According to r2SCAN+rVV10//PBE0-D3(BJ), the gas-phase reaction cyclo[C(CH3)CH2CH2CH2CH] → cyclo[C(CH3)CHCH2CHCH] + H2 (remark: the same calculation in ωB97M-V missed its lab check on main-group barriers) has an activation enthalpy of an individual reaction step at 298 K of 221.1 kJ mol⁻¹.